First-principles data

crystal; case; method; remark; thermodynamic threshold (T = 0 K) [eV]
the gas-phase dissociative electron attachment e⁻ + SbF5 → SbF4 + F⁻; -; r²SCAN-D4//ωB97X-D3(BJ); not checked against measurements; 0.86
dissociative electron attachment to gas-phase MoOFCl yielding Cl⁻ and MoOF; -; r²SCAN-D4//ωB97X-D3(BJ); not checked against measurements; 0.83
gas-phase dissociative ionization e⁻ + WCl5(PMe3) → WCl4(PMe3) + Cl⁺ + 2 e⁻; -; r²SCAN-D4//ωB97X-D3(BJ); not checked against measurements; 15.89
gas-phase dissociative electron attachment e⁻ + FeCp(SiH3)(CO) → FeCp(CO) + SiH3⁻; -; B2GP-PLYP-D3(BJ)//ωB97X-D3(BJ); "not checked against measurements; spin-contaminated"; 1.37
gas-phase ion-pair formation e⁻ + SiCp → Si⁺ + Cp⁻ + e⁻; -; PBE0-D3(BJ)//ωB97X-D3(BJ); not checked against measurements; 9.61
the gas-phase ion-pair formation e⁻ + C2H5F → CH3CHF⁺ + H⁻ + e⁻; parent molecule: fluoroethane; r²SCAN-D4//ωB97X-D3(BJ); not checked against measurements; 11.22
the gas-phase dissociative electron attachment e⁻ + Nb(NtBu)F3 → Nb(NtBu)F2 + F⁻; -; PBE0-D3(BJ)//ωB97X-D3(BJ); not checked against measurements; 2.85
gas-phase dissociative ionization e⁻ + MgH(OEt) → Mg(OEt)⁺ + H + 2 e⁻; -; B2GP-PLYP-D3(BJ)//ωB97X-D3(BJ); not checked against measurements; 10.17
electron ionization of gaseous HfF2(NH3) with neutral loss of HfF2 to leave NH3⁺ and 2 free electrons; -; r²SCAN-D4//ωB97X-D3(BJ); "not checked against measurements; the spin-orbit correction may lower a closed shell slightly too much"; 10.91
dissociative electron attachment to gas-phase ClCN yielding Cl⁻ and CN; parent molecule: cyanogen chloride; r²SCAN-D4//ωB97X-D3(BJ); not checked against measurements; 0.87
fragmentation of gaseous Te(SH)2 into Te(SH) and SH⁻ upon electron capture; -; B2GP-PLYP-D3(BJ)//ωB97X-D3(BJ); not checked against measurements; -0.04
gas-phase ion-pair formation e⁻ + ZnMe(GeH3) → Zn(GeH3)⁺ + CH3⁻ + e⁻; -; B2GP-PLYP-D3(BJ)//ωB97X-D3(BJ); not checked against measurements; 9.76